| Formula | System | Functional | Remark | Ionization energy (IE) on the side with the higher vacuum energy [eV] | Ionization potential (IP) at the face with the lower vacuum level [eV] | Electron affinity of the surface with the higher vacuum level [eV] | Lower-vacuum-level-side electron affinity [eV] | Calculated bandgap energy (counting any surface states) [eV] |
|---|---|---|---|---|---|---|---|---|
| free-standing (100) slab of antipolar orthorhombic (Pbca) Hf<sub>0.5</sub>Zr<sub>0.5</sub>O<sub>2</sub> with 6 cation layers | Miller indices w.r.t. a = 10.0, b = 5.2, c = 5.1 Å, alternating Hf/Zr planes, 1×(3O→2N) per face, 27 Å² cell | r2SCAN+rVV10 | not checked against measurements; the k-mesh can miss a band edge | 6.52 | 5.17 | 4.05 | 2.70 | 2.46 |